[r²SCAN] CGeSi2 (space group No. 160), P_Si (next to 1 Ge and 3 Si), on 1 of 14 sublattice sites: density of states within about 0.4 eV of the Fermi energy = 0.160 states/eV per atom
[GGA-PBEsol] AsBiInSb (space group No. 160), As_In^{×}, 28-atom supercell: mean outward relaxation of the nearest neighbours around the defect = -0.077 angstrom, greatest distance moved by any host atom = 0.158 angstrom
[DFT-LDA] S2SeZn3 (space group No. 9): unit-cell edge length a = 6.581 angstrom, unit-cell parameter b = 11.40 angstrom, unit-cell edge length c = 6.578 angstrom, D_calc = 4.841 g/cm^3, mean NN distance = 2.305 angstrom, conventional unit cell angle β = 109.4 deg
[PET-OMAD-S+D3(BJ) (machine-learned potential)] HfO6Sr2Ti(100) (space group No. 87), 5.6-Å-thick slab: surface energy = 1.48 J/m²
[GGA-PBEsol] CaCu5 (space group No. 191): density of states within about 0.4 eV of the Fermi energy = 0.398 states/eV per atom
[r²SCAN] Re2Zr (space group No. 194), N_i^{×}, 36-atom supercell (remark: doubtful: the average over energy may be far from the value at the Fermi level itself, and can even change the other way): density of states within about 0.4 eV of the Fermi energy = 0.803 states/eV per atom
[PET-OMat-S+D3(BJ) (machine-learned potential)] NaNO2 (space group Imm2), (100) surface, 5.3 Å film: surface energy = 0.35 J/m²
[GGA-PBEsol] FePdSi4(11-20) (space group No. 166), 7.5-Å-thick slab: mean NN distance = 2.301 angstrom, z_max − z_min of the slab's atomic positions = 5.807 angstrom, shortest interatomic distance d_min = 2.259 angstrom
[PET-OMAD-S+D3(BJ) (machine-learned potential)] Hf3S4Se2 (space group No. 12), 2D sheet, layer count 2: cleavage energy E_cl = 0.70 J/m²
[PBE+D3(BJ)] BiSbSe2Te (space group No. 160), 2D sheet, layer number N = 1: IP = 5.57 eV
[GGA-PBE] K2ClBr (space group P4/mmm), (110) surface, 9.8 Å film: IP = 6.08 eV
[GGA-PBE] rock-salt CHf, W_Hf, 25% W doping: density of states within about 0.4 eV of the Fermi energy = 0.286 states/eV per atom
[GGA-PBE] MgNb2O9PbSr2 (space group No. 164): E_f = -2.64 eV/atom
[MS2] PtTe (space group No. 166): density of states within about 0.4 eV of the Fermi energy = 0.442 states/eV per atom
[GGA-PBE] AlGa2PAs2 (space group Imm2), (100) surface, 4.0 Å film: IP = 5.46 eV
[GGA-PBE] Ge3Si3N8 (space group R-3m), Sb substituting for Si (4-fold site), 1 in 6: unit-cell edge length a = 5.797 angstrom, unit-cell edge length c = 14.19 angstrom, mean dopant-site bond length (CN = 4) = 2.018 angstrom, relative change in volume per atom = 5.425 %